Calculations on Lu2WO6 [P2/c] with DFT (r2SCAN) yield a B0 of 180 GPa. With DFT (r2SCAN), we obtain for Mg6Zn3Ga [No. 186] a magnetic moment per atom of 0.00 μB/atom.